First-principles data

Compound	Symmetry	Theory	Remark	Result
junction between KTaO3 and KNbO3 grown on SrTiO3(001)	-	a dielectric-dependent hybrid + spin-orbit coupling	-	barrier height for holes going from the first layer to the second layer -0.199 eV; calculated band gap of the first layer 3.85 eV; calculated band gap of the second layer 2.98 eV
zircon-type NbBO4 (100)/tetragonal CuInS2 (101) junction	-	r2SCAN+rVV10	-	work per unit area to separate the interface into two free surfaces 0.547 J m⁻²; closest atomic contact across the interface 2.19 Å; interfacial dipole -0.0227 eV
rhombohedral GeSb2Te4 (0001) on an orthorhombic BaCu2Se2 (101) substrate	-	r2SCAN+rVV10 with HSE06 band edges	-	barrier height for electrons going from the substrate to the film -1.40 eV
rhombohedral Bi3Se4 (0001)/hexagonal MoTe2 (0001) junction	-	r2SCAN+rVV10	-	closest atomic contact across the interface 3.62 Å; interfacial dipole 0.0589 eV
hexagonal TaS2 (0001)/orthorhombic Ca2Ge (100)	-	r2SCAN+rVV10 with HSE06 band edges	this method failed a lab check: a barrier's change between two metals on one substrate	Schottky barrier height for electrons 0.828 eV; Schottky barrier height for holes -0.134 eV
B2 FeCo	Pm-3m	r²SCAN	-	enthalpy of formation -0.22 eV/atom
cubic BAs (100)/cubic Lu2Ti2O7 (100) junction, lattice match 2	-	r2SCAN+rVV10	-	work per unit area to separate the interface into two free surfaces 2.12 J m⁻²; closest atomic contact across the interface 1.31 Å; interfacial dipole -0.105 eV
Cu on AlGaSb2 (001)	-	r²SCAN	-	specific interfacial energy 0.828 J m⁻²
tetragonal Ta2Si (101)/rhombohedral Bi2Te3 (0001) junction	-	r2SCAN+rVV10	-	closest atomic contact across the interface 2.74 Å; interfacial dipole -0.785 eV
LaSi on AlSb (110)	-	r2SCAN with HSE06 band edges	this method failed a lab check: a barrier's change between two contacts on one III–V crystal; this method failed a lab check: a barrier's change between two nitrides or other such compounds on Si or Ge	Schottky barrier height for electrons 0.669 eV; Schottky barrier height for holes 0.902 eV
β-Ba2TiO4 (010) on a hexagonal MoTe2 (0001) substrate	-	r2SCAN+rVV10 with HSE06 band edges	-	barrier height for holes going from the film to the substrate -0.876 eV; barrier height for electrons going from the substrate to the film 3.68 eV
cubic Nb3Ge (111)/cubic Xe (111) junction	-	r2SCAN+rVV10	this method failed a lab check: work of separation	work per unit area to separate the interface into two free surfaces 0.358 J m⁻²
cubic SrMg (110)/hexagonal WC (10-10) junction	-	r2SCAN+rVV10	-	work per unit area to separate the interface into two free surfaces 2.60 J m⁻²; closest atomic contact across the interface 2.35 Å; Φ(film) − Φ(substrate) -2.62 eV
fcc Al (111)/monoclinic AlNbO4 (110)	-	r2SCAN+rVV10 with HSE06 band edges	this method failed a lab check: a barrier's change between two metals on one substrate	Schottky barrier height for electrons 0.807 eV; Schottky barrier height for holes 4.31 eV
I4/mcm Co2B(101) on Fm-3m Al(111)	-	r2SCAN+rVV10	-	work per unit area to separate the interface into two free surfaces 4.07 J m⁻²; closest atomic contact across the interface 2.18 Å; Φ(film) − Φ(substrate) 0.402 eV
junction between ZnS1−xSex (x = 0.6875) and Ge grown on Ge(110)	-	HSE06 + spin-orbit coupling	-	barrier height for holes going from the first layer to the second layer -1.65 eV; calculated band gap of the first layer 2.38 eV; calculated band gap of the second layer 0.716 eV
cubic ZrN (100)/cubic Rb2SnCl6 (100) junction	-	r2SCAN+rVV10	-	closest atomic contact across the interface 2.56 Å; interfacial dipole -1.55 eV
Fm-3m Ca(111) on Immm K2PtS2(011)	-	r2SCAN+rVV10	this method failed a lab check: work of separation	work per unit area to separate the interface into two free surfaces 0.613 J m⁻²
tetragonal CuGaSe2 (101) on a cubic Si (100) substrate, lattice match 4	-	r2SCAN+rVV10 with HSE06 band edges	-	barrier height for holes going from the film to the substrate -0.405 eV; barrier height for electrons going from the substrate to the film -0.157 eV
monolayer BiOCl in contact with In (101)	-	r2SCAN+rVV10	-	work of separation without relaxation 0.285 J m⁻²; out-of-plane spacing between the 2D layer and the electrode 3.29 Å; work function Φ of the contact 3.93 eV; sheet-induced vacuum level shift 0.413 eV
fcc Ag (111)/monoclinic HfZrO4 (102) [ferroelectric hafnia (210)] junction	-	r2SCAN+rVV10	-	closest atomic contact across the interface 2.40 Å; interfacial dipole 0.425 eV
triclinic Bi4O7 (010)/rhombohedral KHoS2 (0001) junction	-	r2SCAN+rVV10	-	work per unit area to separate the interface into two free surfaces 1.50 J m⁻²; closest atomic contact across the interface 2.66 Å; interfacial dipole 2.33 eV
hexagonal BaAgP (0001) on an antifluorite Li2O (111) substrate	-	r2SCAN+rVV10 with HSE06 band edges	-	barrier height for holes going from the film to the substrate 3.45 eV; barrier height for electrons going from the substrate to the film -2.48 eV
Ti6Ge2C	No. 164	r²SCAN	-	shear modulus μ 65 GPa; modulus of elasticity 168 GPa